Simulation summary

compound & symmetry & case & method & remark & result \\
\hline
orthorhombic TaW$_3$S$_6$Se$_2$ & Pmm2 & substitutional Br on the Se site ($\mathrm{Br_{Se}}$), sublattice concentration 1/4 & DFT-LDA & doubtful: it includes the strain energy of another functional's geometry & substitution energy -0.63 eV \\
MgCu$_3$Zn$_2$ & - & (10-10) film, thickness ~11 Å, Ni replacing the outermost Cu atoms & SG4 & - & mean density of states in a window of roughly ±0.2 eV centred on E$_F$ 0.410 states/eV per atom \\
hexagonal La$_2$LuScO$_6$ & P$\bar{6}$m2 & substitutional Zr on the Lu site ($\mathrm{Zr_{Lu}}$), sublattice concentration 1/4 & r2SCAN meta-GGA & - & unit-cell parameter a 3.785 angstrom; length of lattice vector c 12.53 angstrom; average nearest-neighbor distance at the 5-coordinate dopant site 2.082 angstrom; relative variation of the volume per atom -0.433 % \\
monoclinic Ni$_3$Cu$_7$ & C2/m & - & MACE-MPA-0 (machine-learned potential) & without LO-TO splitting & highest-frequency Γ mode without LO–TO splitting 246 cm⁻¹ \\
Mg$_2$LaSnGe & - & (100) film, thickness ~9 Å, In replacing the outermost Mg atoms & HSE06 hybrid DFT & - & work function Φ 3.76 eV \\
tetragonal TiVGe & P4/nmm & (0 0 1) slab, film 7.0 angstroms in thickness & GGA-PBEsol & - & calculated band gap 0.00 eV \\
orthorhombic Sn$_2$SbSe$_4$ & Fdd2 & (1 0 0) slab, film 10.4 angstroms in thickness & GGA-PBEsol & - & mean density of states in a window of roughly ±0.2 eV centred on E$_F$ 0.316 states/eV per atom \\
Mg2Ga & R32 & (10-10) surface, 4.6 Å film & GGA-PBEsol & - & calculated band gap 0.00 eV \\
hexagonal Nb$_4$C$_2$SiGe & P$\bar{6}$m2 & - & HISS & - & calculated band gap 0.00 eV \\
Cs2IrClBr5 & I4mm & (100) surface, 7.4 Å film & DFT-LDA & - & mean density of states in a window of roughly ±0.2 eV centred on E$_F$ 0.953 states/eV per atom; spin polarization ratio near the Fermi energy -61.31 %; highest spin moment of any atom 0.528 μB \\
rhombohedral CuRhF$_6$ & R$\bar{3}$ & - & TASK & - & highest spin moment of any atom 0.909 μB \\
tetragonal CoPt$_2$ & I4/mmm & (1 0 0) slab, film 5.4 angstroms in thickness & r2SCAN+rVV10 & - & work function Φ 5.24 eV \\